DFT results

| crystal | space group | functional | result |
|---|---|---|---|
| Nb4SnSiC2 | P-6m2 | DFT-r2SCAN | N(E$_{F}$) with SOC 0.50 per eV per atom |
| Li3MnV2Se6 | C2/m | DFT-r2SCAN | average Bader volume of Li 3.8 Å3; average Bader volume of Mn 11.2 Å3; average Bader volume of V 10.6 Å3; average Bader volume of Se 30.1 Å3 |
| AcKS$_{4}$Sr$_{2}$ | P2/m, No. 10 | r²SCAN+rVV10 | cell volume per atom 28 A^3/atom |
| As$_{2}$S$_{2}$Ti$_{7}$ | Imm2, No. 44 | DFT-r2SCAN | average interband ε₂ between 800 and 2500 nm 45 |
| BiCl$_{6}$KPd | P312, No. 149 | r²SCAN+rVV10 | VB1–VB2 splitting in the spin channel of the VBM 0.00 eV |
| MnTe$_{6}$Ti$_{2}$ | P$\bar{3}$m1, No. 164 | r²SCAN+rVV10 | net spin moment 0.3 Bohr magnetons per atom |
| Ba$_{6}$MgSr$_{3}$ | P2$_{1}$/m, No. 11 | DFT-r2SCAN | C$_{44}$ 5.1 GPa; C$_{55}$ 4.2 GPa; C$_{66}$ 5.3 GPa; C$_{15}$ -0.6 GPa; C$_{25}$ 0.0 GPa; C$_{35}$ 0.0 GPa |
| CoHfRbS$_{3}$ | P2$_{1}$/m, No. 11 | r²SCAN shifted to the HSE06 gap | refractive index at 589 nm in a direction 3° from the a axis 2.36; refractive index at 589 nm approximately along c* 2.55; refractive index along the b axis at 589 nm 2.99 |